DFT results

With r2SCAN, we obtain for an antimony-for-boron substitution (SbB) in c-BAs (defect charge of +2) (remark: such values missed their lab check, which had only other elements) an initial-state B 1s core-level binding-energy shift relative to the perfect crystal, averaged over 11 atoms 3.5 Å from the defect center of 0.89 eV.

Calculations on a native boron interstitial (B_{i}) in zinc-blende BN (defect charge of -1) with r2SCAN (remark: such values missed their lab check, which had only other elements) yield an initial-state B 1s core-level binding energy shift relative to the pristine crystal for an atom 0.0 Å from the defect center of -5.31 eV, an initial-state B 1s core-level binding-energy shift relative to the perfect crystal, averaged over 2 atoms 1.5 Å from the defect center of -3.16 eV, an initial-state B 1s core-level binding-energy shift relative to the perfect crystal, averaged over 2 atoms 2.2 Å from the defect center of -1.33 eV and an initial-state B 1s core-level binding-energy shift relative to the perfect crystal, averaged over 2 atoms 2.5 Å from the defect center of -0.45 eV.